Calculated properties

Si(100)-(2×1) surface with all dimers doubly occupied by Cl (one per dimer atom), one impact of a neutral 25 eV Kr atom, incident along the surface normal, aim point 0.1 Å from the topmost Si, trajectory 0.75 Å from Cl (1.9 Å above the top) and 0.10 Å from a top Si, T = 0 K | r²SCAN (remark: not checked against measurements; one trajectory, not a mean) | E_final − E_initial (relaxed slab + outgoing species at rest vs. untouched slab + free projectile): 5.13 eV